Calculations on Au2Y2Te in P-6m2 with PBEsol (remark: without LO-TO splitting) yield a top optical phonon of 174 cm-1.